First-principles data

w-AlN, carbon-titanium pair (C<sub>N</sub>–Ti<sub>Al</sub>), lowest formation energy configuration for each q; HSE06 (remark: not checked against measurements); relaxation volume of the defect with charge -1, electron chemical potential at the VBM 8.8 Å^3; relaxation volume of the defect with charge -1, electron chemical potential at the CBM 1.8 Å^3; formation energy shift per percent of tensile biaxial (001) strain, q = -1, at E<sub>F</sub> = E<sub>V</sub> -318 meV/%; rate of change of the formation energy with uniaxial-stress tensile strain along [100], q = -1, Fermi energy at the valence band edge, lowest value over orientations -129 meV/%; max. dE_f/dε over orientations (uniaxial stress ∥ [100], tensile ε > 0, q = -1, E<sub>F</sub> = E<sub>VBM</sub>) -105 meV/%